DFT results

As measured, V2O3 (phase not stated) has a band gap of 0.66 eV (70 K).
Q: What does r²SCAN give for V2O3 (R-3) (remark: doubtful: it relaxed to a cell whose proportions differ from the given one's by over 8%)?
A: The computed energy band gap is 0.00 eV.

Task: estimate the r²SCAN result for a substitutional cadmium impurity at the copper site in Pd5AuCu2 (I4/mmm) (12.5% Cd).
Answer: density of states within about 0.4 eV of the Fermi energy 0.794 states/eV per atom

Task: estimate the PBEsol result for the (11-20) face of RbCrF6 (R-3) (7.5 Å film).
Answer: highest spin magnetic moment among all atomic sites 0.817 μB

Q: What does HSE06 give for the (001) face of Ti3Ga2N (P4132) (10.2 Å film)?
A: The density of states within about 0.2 eV of the Fermi energy is 0.401 states/eV per atom.

Q: What does r²SCAN give for the (100) face of LaSb2 (P4/nmm) (13.6 Å film)?
A: The density of states within about 0.2 eV of the Fermi energy is 0.475 states/eV per atom.

Q: What does HSE06 give for the (001) face of Ga2Al (P4/mmm) (18.4 Å film)?
A: The computed energy band gap is 0.00 eV.

Q: What does r²SCAN give for a substitutional strontium impurity at the barium site (7-fold site) in Ba2SnBi2 (Cc) (1 in 12)?
A: The unit cell dimension a is 4.721 Å, the lattice constant b is 22.69 Å, the unit-cell parameter c is 7.539 Å, the ⟨d⟩ from the doped site to its 7 NNs is 3.582 Å and the relative change in volume per atom is -0.731 %.

Task: estimate the r2SCAN+SOC result for the (10-10) face of CaAu2In (P63/mmc) (8.1 Å film) (remark: doubtful: it includes the strain energy of another functional's geometry).
Answer: surface energy 1.05 J m⁻²

Task: estimate the PET-OMAD-S (machine-learned potential) result for the (11-20) face of Pt2AuCu (R-3m) (12.4 Å film).
Answer: surface energy 1.88 J m⁻²

Q: What does MACE-MPA-0+D3(BJ) (machine-learned potential) give for KLaHf2O6 (C2/m)?
A: The formation enthalpy is -3.38 eV atom⁻¹.

Q: What does N12 give for Pd7Sn8 (P2/m) (remark: doubtful: it includes the strain energy of another functional's geometry)?
A: The formation enthalpy is -0.56 eV atom⁻¹.

Q: What does HSE06 give for a neutral selenium vacancy defect (next to 2 Mo and 1 Pt) in a sheet of PtVMoSe6 (27-atom cell) (remark: doubtful)?
A: The WF is 5.58 eV.

Task: estimate the HSE06 result for P substituting for O (4-fold site) in ZnVO3 (Cmcm) (1 in 18) (remark: doubtful: it includes the strain energy of another functional's geometry).
Answer: substitution energy E_sub 6.11 eV

Task: estimate the r²SCAN result for the (11-20) surface of Pt3NiAl5 (P3m1) (6.2 Å film).
Answer: density of states within about 0.2 eV of the Fermi energy 0.513 states/eV per atom

Q: What does PBEsol give for a neutral oxygen vacancy defect (site 1 of 3) in AgGaSe2O8 (C2/m) (48-atom cell, from the pure elements)?
A: The formation enthalpy is 0.78 eV.

Task: estimate the r2SCAN+SOC result for a substitutional aluminum impurity at the indium site (next to 8 Ag and 4 In) in Ag5In3 (Cmmm) (1 in 12).
Answer: density of states within about 0.4 eV of the Fermi energy 0.296 states/eV per atom